{"compound": "Zr2Mo3Si4", "space_group": "P21/c", "method": "r2SCAN meta-GGA", "unit-cell parameter a [Å]": 6.700, "unit-cell parameter b [Å]": 6.739, "cell length c [Å]": 6.594, "mass density [g/cc]": 6.882, "mean nearest-neighbour distance [Å]": 2.540, "lattice angle β of the conventional cell [°]": 109.2}